Calculated properties

HISS gives a Si vacancy with added H near the interface of SiO2 on Si(001) (model 3) (3.4 Å from interface 1 on the Si side) (remark: one site in one model; includes a wider rearrangement of the stack; the same calculation in HSE06 missed its lab check) an E$_{t}$ − E$_{v}$ (0/-1), Si of 0.96 eV.